Calculated properties

As measured, CeIn5Rh (P4/mmm) has a = 4.656, c = 7.542 Å (tetragonal). When tetragonal CeIn₅Rh (#123) is calculated with r²SCANh, the a is 4.672 Å and the cell parameter along the c axis is 7.560 Å.
When CaZrO3 (Pnma) is measured, a = 4.02 Å (perovskite, on the paper's own axes). When orthorhombic CaZrO3 (Pnma) is calculated with HSE06+D3, the a is 5.715 Å, the b-axis length is 7.931 Å and the cell parameter along the c axis is 5.523 Å.
When BaNiF4 (Cmc21) is calculated with RPBE (remark: in its own antiferromagnetic order), the net spin moment is 0.00 μ_B/atom.
When Fe7C3 (Pnma) is calculated with BLYP, the Fe spin magnetic moment ms is 1.90 Bohr magnetons.